First-principles data

Formula & System & Functional & Remark & Result \\
\hline
cleavage of Rh(PF$_3$)$_4$* into Rh(PF$_3$)$_3$* and PF$_3$* on MnP-type RhSi(011) terminated by Si (axis convention b < a < c) & - & rev-vdW-DF2 & this method missed its lab check; no saddle, as the path falls straight to the products & energy of the proposed path's top above the adsorbed reactant 0.08 eV \\
reaction Al(iPr-amd)* → Al* + iPr-amd* on Al-terminated θ-CuAl2(001) & iPr-amd: N,N'-diisopropylacetamidinate & RPBE//rev-vdW-DF2 & no saddle, as the path falls straight to the products & energy of the proposed path's top above the adsorbed reactant 0.08 eV \\
Al(CH$_3$)Br* → AlBr* + CH$_3$* on W(110) & - & RPBE//rev-vdW-DF2 & a bond is so stretched that an adsorbate may be little more than its pieces; the barrier may be far too high, as the path may not begin at the reactant's lowest pose; no saddle, as the path falls straight to the products & energy of the proposed path's top above the adsorbed reactant 0.40 eV \\
reaction Al(C2H5)(Cp)* → Al(C2H5)* + (Cp)* on Al/Ni-terminated NiAl(110) & - & optB88-vdW//rev-vdW-DF2 & the same calculation in rev-vdW-DF2 missed its lab check; no saddle was found on the path & energy of the proposed path's top above the adsorbed reactant 0.32 eV \\
reaction Co(CO)4* → Co(CO)3* + CO* on Si-terminated CoSi2(111) precovered with 3.6 CO per nm² & surface cell area 1.12 nm² & r2SCAN+rVV10//rev-vdW-DF2 & the same calculation in rev-vdW-DF2 missed its lab check on clean surfaces' barriers; the barrier may be far too high, as the top wasn't joined to the reactant; no saddle, as the path falls straight to the products & energy of the proposed path's top above the adsorbed reactant 0.39 eV; energy of the proposed path's top relative to the gas-phase reactant -1.49 eV \\
*SiCl$_2$OH → *SiCl$_2$ + *OH on the Si-terminated (112) facet of tetragonal-phase WSi$_2$ & - & rev-vdW-DF2 & this method missed its lab check; no saddle, as the path falls straight to the products; the top lies below the separated reactants or products & energy of the proposed path's top above the adsorbed reactant -0.01 eV \\
MoO$_2$Cl$_2$* → MoO$_2$Cl* + Cl* on Mo(110) precovered with 10.7 O/nm² & surface cell area 1.12 nm² & r2SCAN+rVV10//rev-vdW-DF2 & the same calculation in rev-vdW-DF2 missed its lab check on clean surfaces' barriers; the layer rearranges into a higher form than its reference, and a lower one may exist; an adsorbed state may be short-lived; it may split as it lands; the layer has a lower arrangement that the search missed; the barrier may be far too high, as the path may not begin at the reactant's lowest pose; no saddle was found on the path & energy of the proposed path's top above the adsorbed reactant 1.06 eV \\
the reaction SiH2CH2CHCH2* → CH2CHCH2* + SiH2* on Si-terminated NiSi2(111) & - & optB88-vdW//rev-vdW-DF2 & the same calculation in rev-vdW-DF2 missed its lab check; no saddle, as the path falls straight to the products & energy of the proposed path's top above the adsorbed reactant 1.05 eV \\